crystal, case, functional, remark, nuclear quadrupole interaction constant C_Q(¹¹⁵In) [MHz]
InGaZnO4 in a low-density amorphous state at 5.53 g/cm³, "In atom (bonded to 6 O at 2.10 to 2.55 Å), defect-free, melt-quenched sample 1", r2SCAN with semicore states, "such values missed their lab check, which had only other elements; a learned potential made the glass", 243